First-principles data

## the gas-phase ligand exchange Ru(C2H5)Cp(CO)2 + SiCl4 → RuCpCl(CO)2 + SiCl3CH2CH3
ωB97M-V//ωB97X-D3(BJ) results
ratio of the Eckart tunneling-corrected to the uncorrected rate constant for the highest TS at 100 °C: 1
ratio of the Eckart tunneling-corrected to the uncorrected rate constant for the highest TS at 200 °C: 1
ratio of the Eckart tunneling-corrected to the uncorrected rate constant for the highest TS at 300 °C: 1
ratio of the Eckart tunneling-corrected to the uncorrected rate constant for the highest TS at 400 °C: 1

## gas-phase reaction Ru(C2H5)Cp(CO) + Si(OH)(CH3)(OSiH3)2 → RuH(OSi(CH3)(OSiH3)2)(C2H5)Cp(CO), second reactant: a molecular model of a silanol beside a methyl; surface modeled: a low-k organosilicate
ωB97M-V//ωB97X-D3(BJ) results
ratio of the Eckart tunneling-corrected to the uncorrected rate constant for the highest TS at 100 °C: 2.4
ratio of the Eckart tunneling-corrected to the uncorrected rate constant for the highest TS at 200 °C: 1.7
ratio of the Eckart tunneling-corrected to the uncorrected rate constant for the highest TS at 300 °C: 1.4
ratio of the Eckart tunneling-corrected to the uncorrected rate constant for the highest TS at 400 °C: 1.3

## gas-phase reaction Ti(N(CH3)2)4 + Si(NH2)4 → Ti(NHSi(NH2)3)(N(CH3)2)3 + HN(CH3)2, second reactant: a molecular model of an amino group; surface modeled: silicon nitride
ωB97M-V//ωB97X-D3(BJ) results
remark: another of the model's groups binds in the highest saddle, which may lie too low
ratio of the Eckart tunneling-corrected to the uncorrected rate constant for the highest TS at 100 °C: 2.9
ratio of the Eckart tunneling-corrected to the uncorrected rate constant for the highest TS at 200 °C: 1.9
ratio of the Eckart tunneling-corrected to the uncorrected rate constant for the highest TS at 300 °C: 1.6
ratio of the Eckart tunneling-corrected to the uncorrected rate constant for the highest TS at 400 °C: 1.4

## gas-phase oxidative addition MoCp(CO)(NO) + NH3 → MoH(NH2)Cp(CO)(NO)
ωB97M-V//ωB97X-D3(BJ) (ωB97X-V for some structures) results
ratio of the Eckart tunneling-corrected to the uncorrected rate constant for the highest TS at 100 °C: 2.1
ratio of the Eckart tunneling-corrected to the uncorrected rate constant for the highest TS at 200 °C: 1.6
ratio of the Eckart tunneling-corrected to the uncorrected rate constant for the highest TS at 300 °C: 1.4
ratio of the Eckart tunneling-corrected to the uncorrected rate constant for the highest TS at 400 °C: 1.3

## the gas-phase protolysis WOF4 + HI → WOF3I + HF
ωB97M-V//ωB97X-D3(BJ) results
ratio of the Eckart tunneling-corrected to the uncorrected rate constant for the highest TS at 100 °C: 1.3
ratio of the Eckart tunneling-corrected to the uncorrected rate constant for the highest TS at 200 °C: 1.2
ratio of the Eckart tunneling-corrected to the uncorrected rate constant for the highest TS at 300 °C: 1.1
ratio of the Eckart tunneling-corrected to the uncorrected rate constant for the highest TS at 400 °C: 1.1

## the gas-phase reaction MoOCl4 + SiF(OH)(OSiH3)2 → MoO(OSiF(OSiH3)2)Cl3 + HCl, second reactant: a molecular model of a silanol beside a fluoride; surface modeled: silica
ωB97M-V//ωB97X-D3(BJ) results
ratio of the Eckart tunneling-corrected to the uncorrected rate constant for the highest TS at 100 °C: 1.6
ratio of the Eckart tunneling-corrected to the uncorrected rate constant for the highest TS at 200 °C: 1.4
ratio of the Eckart tunneling-corrected to the uncorrected rate constant for the highest TS at 300 °C: 1.2
ratio of the Eckart tunneling-corrected to the uncorrected rate constant for the highest TS at 400 °C: 1.2

## gas-phase proton-transfer reaction Al(CH₃)₃ + H₂O₂ → Al(CH₃)₂(OOH) + CH₄
ωB97M-V//ωB97X-D3(BJ) results
ratio of the Eckart tunneling-corrected to the uncorrected rate constant for the highest TS at 100 °C: 1
ratio of the Eckart tunneling-corrected to the uncorrected rate constant for the highest TS at 200 °C: 1
ratio of the Eckart tunneling-corrected to the uncorrected rate constant for the highest TS at 300 °C: 1
ratio of the Eckart tunneling-corrected to the uncorrected rate constant for the highest TS at 400 °C: 1

## gas-phase formation of Ti(C₂H₅)I₃ and Zn(C₂H₅)I from TiI₄ and Zn(C₂H₅)₂ via ligand exchange
ωB97M-V//ωB97X-D3(BJ) results
ratio of the Eckart tunneling-corrected to the uncorrected rate constant for the highest TS at 100 °C: 1
ratio of the Eckart tunneling-corrected to the uncorrected rate constant for the highest TS at 200 °C: 1
ratio of the Eckart tunneling-corrected to the uncorrected rate constant for the highest TS at 300 °C: 1
ratio of the Eckart tunneling-corrected to the uncorrected rate constant for the highest TS at 400 °C: 1